## bare amorphous Al2O3, surface Al atom (bonded to 4 O; 2.4 Å below the adsorbate-free surface's top heavy atom) beside reacted TiCl4 (split into Cl3Ti (on Al and O) and Cl (on Al)), coverage 0.90 per nm²
r2SCAN ΔSCF on r2SCAN+rVV10 geometries results
remark: its lab check passed, but had no case like this; one small patch, and a learned potential made the glass; its calibration, in a metal, may not carry over; other products may be lower
Al 2p3/2 BE (vs. E_vac of the adsorbate-free surface, one-point calibration to experiment): 80.41 eV

## clean (110) surface of RuAl, Al atom (bonded to 3 C, and to 2 Ru and Al of the surface) of intact adsorbed AlMe3, θ = 1.00 nm⁻²
r2SCAN ΔSCF on r2SCAN+rVV10 geometries results
remark: its lab check passed, but had no case like this; its calibration, in a metal, may not carry over
Al 2p3/2 core-level binding energy (CLBE, Fermi-level reference, aligned to one measured peak): 72.75 eV